Rh3Sn4 (R-3m) by HSE06 (remark: doubtful: it includes the strain energy of another functional's geometry) → E_form -0.5 eV per atom